Computed values

compound, case, method, remark, result
"P42/nmc tetragonal Hf0.5Zr0.5O2, Ca on 6.25% of cation sites, compensating O vacancies on 3.12% of O sites", "in-plane lattice fixed to the polar phase's (001) plane at -2% biaxial strain, most stable orientation of this phase, one Hf15Zr15Ca2O62 special quasirandom structure", r²SCAN+rVV10, "this method missed its lab check; the tetragonal cell is distorted, and is tetragonal only on average", "direction-averaged clamped-strain static permittivity 29.1; static ε_r normal to the film (constant strain, C_4 axis along the film normal) 24.6; lowest principal clamped static permittivity ε^S 23.5; intermediate principal static dielectric constant at constant strain 27.2; highest principal component of the static clamped-strain permittivity 36.6"
gaseous cyclo[CH2CH2CH2CH2CHCH], 10 Pa in 100 Pa N2, unimolecular rate theory on CCSD(T)//PBE0-D3(BJ), the same calculation in ωB97M-V missed its lab check on main-group rates; faster routes may be missing, "base-10 logarithm of the total one-step unimolecular dissociation rate in s⁻¹ at 100 °C -23.6; base-10 logarithm of the total one-step unimolecular dissociation rate in s⁻¹ at 200 °C -15.9; base-10 logarithm of the total one-step unimolecular dissociation rate in s⁻¹ at 300 °C -10.8; base-10 logarithm of the total one-step unimolecular dissociation rate in s⁻¹ at 400 °C -7.3; T at which k_uni,tot = 0.01 s⁻¹ (one-step decomposition) 630 °C"